Computed values

formula  symmetry  case  method  work function [eV]
RuAl8  I4/mmm  (001) surface, 7.8 Å film  GGA-PBEsol  4.43
(10-10) Au1 Cu1 Pd6 Sn4 surface  P-3m1  7.8 Å thick layer  r2SCAN meta-GGA  4.55
(100) Ge2 Nb3 surface  P4/mbm  10.2 Å thick layer  HSE06 hybrid DFT  4.25
(11-20) Ni2 Sb1 Sn1 surface  P-6m2  3.9 Å thick layer  vdW-DF  4.37